r2SCAN run on InGaZnO4 (amorphous, low density, 5.53 g/cm³), O atom (bonded to 2 Ga; 3.32 Å from the defect) at interstitial H (charge -1; as a hydroxyl; nearest metals Zn at 2.4 Å, Zn at 2.6 Å, In at 2.8 Å, Zn at 3.2 Å and In at 3.3 Å) (remark: such values missed their lab check; a learned potential made the glass; metals trap two of the electrons, and in HSE06 such forms are almost never as stable as charge +1; the sign means little, as η is near 1) finished: ¹⁷O C_Q = 5.05 MHz, asymmetry parameter of the nuclear quadrupole interaction = 0.90